Calculated properties

Formula & Symmetry & Theory & Calculated energy gap [eV] \\
\hline
rhombohedral MgZnHf$_2$O$_6$ & R3 & DFT (PBEsol) & 4.18 \\